DFT results

According to LAK on r2SCAN geometries, an O atom (bonded to 2 Ga and 1 Zn at 1.79 to 1.96 Å) in amorphous InGaZnO4 (defect-free, quenched sample 1) (remark: such values missed their lab check; a learned potential made the glass) has an oxygen-17 quadrupolar coupling C_Q of 4.47 MHz.